Simulation summary

r2SCAN+rVV10 run on amorphous SiO2 surface bearing 4.1 OH groups per nm², reaction O-H* + O-SiMe2Cl* → (O)2SiMe2* + HCl (later ligand exchange; following O-H* + SiMe2Cl2 → O-SiMe2Cl* + HCl; the grafted Si is bonded to one O of the surface), cell cross-section 1.45 nm² parallel to the surface (remark: this method missed its lab check on barriers; one patch of a glass that a learned potential made) finished: activation barrier = 1.31 eV, reverse barrier (from the adsorbed products) = 1.05 eV
RPBE//r2SCAN+rVV10 run on hydrogen-terminated germanium (111) with one Ge-H bond per top-layer atom, etch step (*Ge)3Ge(NH2) + H2O(g) → (*Ge)2Ge(NH2)(OH) + *GeH (H2O breaking the Ge-Ge back bond), computational cell spanning 1.25 nm² in the surface plane (remark: r2SCAN+rVV10 missed its lab check on barriers) finished: activation barrier (from the adsorbed state) = 2.41 eV, transition-state energy (relative to the separated reactants) = 2.31 eV, reverse barrier = 1.03 eV
RPBE//r2SCAN+rVV10 run on Si(111) with one Cl bonded to every outermost Si atom, etch step F(g) → F (on the site's own Si), with none of the surface's bonds parted (the first reaction of F• near the Si-Si back bond of (*Si)3SiCl), simulation cell with a 1.15 nm² cross-section parallel to the surface (remark: r2SCAN+rVV10 missed its lab check on barriers; another bond may react more easily; its electronic state is in doubt; semilocal DFT tends to lower or remove radicals' barriers; the etchant has already bound at the start; the saddle may be that of another motion) finished: activation barrier (from the start of the path) = 0.28 eV, transition-state energy (relative to the separated reactants) = -2.22 eV